{"formula": "Ru self-diffusion along the coincidence interface of Ru(0001) with Al-terminated α-Al2O3(0001)", "case": "matched at 3:1 surface cells, rotated by 30°, Al2O3 strained by -1.6% and -1.6%", "xc": "DFT (PBEsol)", "remark": "the same calculation in r2SCAN missed its lab check; an idealized interface; the cell's two interfaces act on each other across the thin layer", "energy of formation of a Ru self-interstitial [eV]": 4.49}